Calculated properties

* gas-phase ion-pair dissociation e⁻ + RhO(OH)2 → Rh(OH)2⁺ + O⁻ + e⁻: PBE0-D3(BJ)//ωB97X-D3(BJ) (remark: not checked against measurements; a ground state's spin is unsure) thermochemical threshold energy at 0 K 11.56 eV
* amorphous TiO2 with 4.1 OH per nm², reaction O-H* + Ru(EtCp)2 → O-Ru(EtCp)* + EtCpH (Ru(EtCp)2 = bis(ethylcyclopentadienyl)ruthenium) at a full inhibitor layer of pyridine (bound by pyridine + H* → C5H6N*; 1.4 per nm²), 1.46 nm² cell, gas at 10 Pa: transition-state theory on HSE06-D3(BJ)//r2SCAN+rVV10 (remark: not checked against measurements; one patch of a glass that a learned potential made; the reference layer relaxed to a lower form; with estimated vibrations) Arrhenius activation energy of the reaction from the adsorbed state (250 °C) 2.64 eV, log10 of the rate constant of the reaction from the adsorbed state in s⁻¹ (250 °C) -12.7, log10 of the reverse rate constant in s⁻¹ (250 °C) 6.8, Arrhenius activation energy of desorption of the gaseous product (250 °C) 0.66 eV, log10 of the rate constant of desorption of the gaseous product in s⁻¹ (250 °C) 11.8, log10 of the reaction probability per collision (250 °C) -21.2